Sc<sub>4</sub>MgRhIr<sub>2</sub> (R-3m), 193Ir Mössbauer effect by r2SCAN meta-GGA -> electric quadrupole splitting at the iridium nucleus -0.48 mm/s, zz component of the Ir electric-field-gradient tensor in its principal axis system -3.13 ×10²¹ V/m², asymmetry parameter of the electric field gradient at Ir 0.00
FeNi<sub>2</sub>Au (Pmmm), 197Au Mössbauer effect by r2SCAN meta-GGA -> electric quadrupole splitting at the gold nucleus -1.13 mm/s, zz component of the Au electric-field-gradient tensor in its principal axis system -9.55 ×10²¹ V/m², asymmetry parameter of the electric field gradient at Au 0.86
Y5AuSn3 (P63/mcm), 197Au Mössbauer spectrum by r2SCAN meta-GGA -> electric quadrupole splitting at the gold nucleus -1.71 mm/s, zz component of the Au electric-field-gradient tensor in its principal axis system -16.1 ×10²¹ V/m², asymmetry parameter of the electric field gradient at Au 0.00
Fe<sub>3</sub>IrSi<sub>4</sub> (R3), 193Ir Mössbauer effect by r2SCAN meta-GGA -> electric quadrupole splitting at the iridium nucleus 1.25 mm/s, zz component of the Ir electric-field-gradient tensor in its principal axis system 8.07 ×10²¹ V/m², asymmetry parameter of the electric field gradient at Ir 0.11
Sr<sub>2</sub>AuSn<sub>3</sub> (Fmmm), 197Au Mössbauer effect by r2SCAN meta-GGA -> electric quadrupole splitting at the gold nucleus 2.28 mm/s, zz component of the Au electric-field-gradient tensor in its principal axis system 21.5 ×10²¹ V/m², asymmetry parameter of the electric field gradient at Au 0.03
IrCuZn<sub>2</sub> (I4/mmm), 193Ir Mössbauer effect by r2SCAN meta-GGA -> electric quadrupole splitting at the iridium nucleus 1.73 mm/s, zz component of the Ir electric-field-gradient tensor in its principal axis system 11.2 ×10²¹ V/m², asymmetry parameter of the electric field gradient at Ir 0.00
AuSe<sub>4</sub>S<sub>2</sub>Cl<sub>2</sub> (P-1), 197Au Mössbauer effect by r2SCAN+rVV10 -> electric quadrupole splitting at the gold nucleus 2.34 mm/s, zz component of the Au electric-field-gradient tensor in its principal axis system 22.1 ×10²¹ V/m², asymmetry parameter of the electric field gradient at Au 0.11
Rb<sub>5</sub>AuO<sub>2</sub> (Cmcm), 197Au Mössbauer effect by r2SCAN+rVV10 -> electric quadrupole splitting at the gold nucleus 0.10 mm/s, zz component of the Au electric-field-gradient tensor in its principal axis system 0.99 ×10²¹ V/m², asymmetry parameter of the electric field gradient at Au 0.12
La<sub>2</sub>Rh<sub>3</sub>AuSb<sub>4</sub> (P-4m2), 197Au Mössbauer effect by r2SCAN meta-GGA -> electric quadrupole splitting at the gold nucleus -0.81 mm/s, zz component of the Au electric-field-gradient tensor in its principal axis system -7.64 ×10²¹ V/m², asymmetry parameter of the electric field gradient at Au 0.00
Rb<sub>2</sub>U<sub>3</sub>IrO<sub>12</sub> (R-3m), 193Ir Mössbauer effect by r2SCAN meta-GGA -> electric quadrupole splitting at the iridium nucleus -3.94 mm/s, zz component of the Ir electric-field-gradient tensor in its principal axis system -25.6 ×10²¹ V/m², asymmetry parameter of the electric field gradient at Ir 0.04
MgAg<sub>8</sub>Au<sub>2</sub> (C2/m), 197Au Mössbauer effect by r2SCAN meta-GGA -> electric quadrupole splitting at the gold nucleus -0.18 mm/s
Ta3AuN (Cmcm), 197Au Mössbauer spectrum by r2SCAN meta-GGA -> electric quadrupole splitting at the gold nucleus 3.53 mm/s, zz component of the Au electric-field-gradient tensor in its principal axis system 32.9 ×10²¹ V/m², asymmetry parameter of the electric field gradient at Au 0.28
MnPd<sub>4</sub>Au (C2/m), 197Au Mössbauer effect by r2SCAN meta-GGA -> electric quadrupole splitting at the gold nucleus 0.90 mm/s, zz component of the Au electric-field-gradient tensor in its principal axis system 8.29 ×10²¹ V/m², asymmetry parameter of the electric field gradient at Au 0.42
VIrGe (P-6m2), 193Ir Mössbauer effect by r2SCAN meta-GGA -> electric quadrupole splitting at the iridium nucleus 1.40 mm/s, zz component of the Ir electric-field-gradient tensor in its principal axis system 9.09 ×10²¹ V/m², asymmetry parameter of the electric field gradient at Ir 0.00
Au<sub>2</sub>P<sub>2</sub>S<sub>6</sub> (C2/m), 197Au Mössbauer effect by r2SCAN+rVV10 -> electric quadrupole splitting at the gold nucleus 1.50 mm/s, zz component of the Au electric-field-gradient tensor in its principal axis system 14.1 ×10²¹ V/m², asymmetry parameter of the electric field gradient at Au 0.19
Ir<sub>2</sub>In<sub>2</sub>B (Immm), 193Ir Mössbauer effect by r2SCAN meta-GGA -> electric quadrupole splitting at the iridium nucleus -3.33 mm/s, zz component of the Ir electric-field-gradient tensor in its principal axis system -21.2 ×10²¹ V/m², asymmetry parameter of the electric field gradient at Ir 0.34